{"formula": "trigonal GeMn5", "sg": "P-3m1", "xc": "PET-OMat-S (machine-learned potential)", "volume [Å³ per atom]": 11.7}